Q: What does SevenNet-l3i5 (machine-learned potential) give for PbSO4 (Pmn21)?
A: The atomic volume is 15.8 Å3/atom.

Q: What does rVV10 give for InBN2 (P-3m1)?
A: The calculated band-gap energy is 0.00 eV.

Task: estimate the SCAN result for Ag3As (Pm-3m).
Answer: atomic volume 17.2 Å3/atom

Task: estimate the MACE-MPA-0+D3(BJ) (machine-learned potential) result for InAl5N6 (P31m).
Answer: ΔE_f -1.29 eV/atom

Task: estimate the r²SCAN result for NbAl (Cmmm) (remark: doubtful: the result may have an error that comes from the set-up or the analysis).
Answer: average first-shell bond length around the Nb site 2.920 Å

Q: What does RPBE give for WC (P63mc) (on the lattice of WN) (remark: doubtful)?
A: The DOS near E_F (about ±0.2 eV) is 0.220 states/eV per atom and the Fermi velocity averaged over the Fermi surface is 3.881 10⁵ m/s.

Q: What does PBE+SOC give for VMoN2 (P-3m1)?
A: The DOS near E_F (about ±0.2 eV) is 0.489 states/eV per atom.

Task: estimate the GGA-PBEsol result for SnSi5Ge6 (C2) (biaxially strained by +2% in the (010) plane, cell otherwise fixed).
Answer: calculated direct gap E_g,dir 0.519 eV

Task: estimate the GGA-PBE result for a nanosheet of HfS2.
Answer: hole eff. mass (directional harmonic avg.) 0.259 m0

Task: estimate the r²SCAN result for BaMgC2O6 (R-3m) ((10-10)-plane biaxial strain: +1.5%).
Answer: electron effective mass m* 0.94 m0

Task: estimate the GGA-PBE result for CoPtSi2 (Pmn21).
Answer: atomic volume 13.6 Å3/atom

Q: What does PET-OMat-S (machine-learned potential) give for AgNiAsBr (R3m)?
A: The ΔE_f is -0.09 eV/atom.